## Hg2 Sr1 Tl1 (Fm-3m, no. 225), fixed NaSrHg2 cell
LDA results
density of states within about 0.2 eV of the Fermi level: 0.447 states/eV per atom
mean Fermi velocity: 9.726 10⁵ m/s